Formula & Space group & System & Functional & Remark & Substitution energy [eV] \\
\hline
K3NaZn2Sn2 & Pm & Sr substituting for K (site 3 of 3), 1 in 12 & r2SCAN+rVV10 & - & -0.46 \\
In$_{2}$Al$_{3}$PAs$_{4}$ & R3m & substitutional gallium on the indium site (site 2 of 2), 1/8 substitution & vdW-DF3-opt1 & doubtful: it includes the strain energy of another functional's geometry & -0.38 \\
Zr$_{4}$SnSe$_{5}$Te$_{5}$ & P3m1 & substitutional arsenic on the tellurium site (site 5 of 5), 1/15 substitution & DFT (LDA) & doubtful: it includes the strain energy of another functional's geometry & 1.17 \\
LiAg$_{3}$Br$_{4}$ & I$\bar{4}$2m & substitutional lead on the lithium site, 1/4 substitution & vdW-DF3-opt1 & doubtful: it includes the strain energy of another functional's geometry & 3.26 \\
MoAl$_{5}$ & P6$_{3}$22 & substitutional bismuth on the molybdenum site, 1/8 substitution & hybrid DFT (HSE06) & - & 5.16 \\
Mg3V2O8 & R-3m & H substituting for O (3-fold site), 1 in 32 & DFT (PBEsol) & - & 4.61 \\
Zr$_{3}$ZnIn$_{2}$ & P4/mmm & substitutional lead on the indium site, 1/18 substitution & PET-OMat-S (machine-learned potential) & - & 0.45 \\
W$_{2}$MoTe$_{6}$ & P$\bar{6}$m2 & substitutional chromium on the molybdenum site, 1/4 substitution & r2SCAN+rVV10 & - & 1.06 \\
beta-Y2Si2O7 & C2/m & W substituting for Si, 1 in 6 & DFT (r2SCAN) & - & 5.38 \\
KSb & P2$_{1}$/c & substitutional strontium on the potassium site (next to 2 K and 7 Sb), 1/16 substitution & DFT (PBEsol) & - & -0.26 \\
delafossite AgInO2 & R-3m & Pd substituting for In, 1 in 7 & DFT (r2SCAN) & - & 3.87 \\
GaAl$_{2}$N$_{2}$P & P1 & substitutional tin on the aluminum site (site 3 of 4), 1/8 substitution & DFT (r2SCAN) & - & 3.34 \\